First-principles data

alpha-Ti (P63/mmc), (0001) surface, 4.6 Å film
functional: PBEsol
nearest-neighbor distance averaged over all atoms: 2.635 Å
distance between the top and bottom atomic planes of the slab: 2.035 Å
shortest interatomic distance d_min: 2.635 Å

C40 vanadium disilicide, germanium substitutional on silicon (Ge_{Si}), 5.56% Ge-doped
functional: vdW-DF-C09
density of electronic states g(E) within roughly 0.4 eV on either side of the Fermi level: 0.459 states/eV per atom

Al2O3 (Pbcn), (100) surface, 10.6 Å film
functional: LDA
calculated E_g (direct): 3.974 eV
experiment: bulk Al2O3 (sapphire, R-3c): band gap = 9.0 eV

chalcopyrite ZnGeP2 (I-42d), neutral P vacancy, 32-atom cell
functional: BLYP
remark: doubtful: the moment doesn't fit the electron count, so bands are partly filled on this k-mesh
net spin magnetic moment per cell: 0.529 μB
largest local magnetic moment (spin contribution): 0.087 μB

(010)-oriented CrN3Ti2 surface (Immm, No. 71), 4.2 Å thick film
functional: PBEsol
remark: doubtful: it includes the strain energy of another functional's geometry
surface formation energy: 1.39 J m-2

(101)-oriented Pb2Pd surface (I4/mcm, No. 140), 8.9 Å thick film
functional: LDA
surface formation energy: 0.80 J m-2

LiMg2Ga (Fm-3m)
functional: LDA
density of electronic states g(E) within roughly 0.4 eV on either side of the Fermi level: 0.271 states/eV per atom

rhombohedral perovskite lanthanum aluminum oxide, strontium substitutional on lanthanum (Sr_{La}), 12.5% Sr-doped
functional: r2SCAN
a-axis lattice constant: 5.357 Å
lattice constant c: 13.11 Å
doped-site bond distance d_avg, averaged over the 12 nearest neighbours: 2.714 Å
change in average atomic volume: -0.136 %